Calculated properties

HfTi2Os (space group Fm-3m) by r2SCAN -> max. atomic moment 0.69 μB, volume magnetization μ0M 0.42 T, magnitude of the spin polarization at the Fermi level 12 %, E(lowest non-FM order) − E(FM) 9 meV per magnetic atom
monoclinic Ti2TlCsO5 (space group P21/c) by r2SCAN -> calculated band gap Eg 3.63 eV
LaCo2AsN (space group Cmcm) by r2SCAN -> volumetric mass density 7.85 g/cm3, energy relative to competing phases 19 meV/atom, cohesive energy (E_coh) 4.95 eV per atom, total DOS at the Fermi energy 0.53 per eV per atom
monoclinic In4Bi2S9 (space group P21/m) by DD-r2SCANH with spin-orbit coupling -> Eg^dir − Eg (DD-r2SCANH) 0.03 eV
monoclinic InSbO2F4 (space group P21/c) by r2SCAN+rVV10 -> enthalpy of formation -2.28 eV per atom
tetragonal Mo7VCa8O32 (space group P-4) by r2SCAN+U (remark: the magnetic order is undecided) -> net magnetic moment μ 0.02 μ_B/atom
triclinic Mo2BiO7F (space group P-1) by r2SCAN+rVV10 -> calculated band gap Eg 2.06 eV
tetragonal Mg3K4Rb2Si3Te6Se6 (space group P-421m) by r2SCAN+rVV10 -> calculated band gap Eg 1.81 eV
rhombohedral Ti5C4Bi (space group R-3m) by r2SCAN (remark: the magnetic order is undecided) -> net magnetic moment μ 0.00 μ_B/atom
rhombohedral InBi8Ag7Cs16Br48 (space group R3) by HSEsol -> calculated minimum vertical gap between the valence and conduction bands 2.26 eV, bandgap calculated with spin–orbit coupling (SOC) 1.80 eV, volumetric mass density 4.96 g/cm3, energy relative to competing phases 24 meV/atom
tetragonal WZr2Si2 (space group P4/mbm) by r2SCAN -> net magnetic moment μ 0.00 μ_B/atom
tetragonal IrRuBaAs2 (space group I-4m2) by r2SCAN -> volumetric mass density 8.94 g/cm3, energy relative to competing phases -34 meV/atom, cohesive energy (E_coh) 5.06 eV per atom, total DOS at the Fermi energy 0.43 per eV per atom